O at a substitutional site in diamond cubic Si (charge -1, C2v symmetry, local vibrational mode: the highest of 2, an asymmetric Si-O-Si stretch) was studied in DFT-r2SCAN, where its harmonic vibrational wavenumber equals 893 cm-1, its harmonic frequency calculated in the 64-atom host supercell with one k-point equals 878 cm-1 and its harmonic vibrational frequency with ¹⁸O substituted for ¹⁶O at the defect O atom equals 854 cm-1.
Within DFT-PBEsol, the band of the bend of OH bonded to Si (the highest in wavenumber of 3 such; one mode per cell) at the reacting site after the step O-H* + SiMe2(NMe2)2 → O-SiMe(NMe2)2* + CH4 on α-cristobalite SiO2(101) slab bearing 4.9 single silanols (≡Si-OH) per square nanometer of surface (1.6 nm² cell) (remark: such values missed their lab check in r2SCAN+rVV10; the product may have lower forms) is found to have an ω_harm of 1280 cm-1.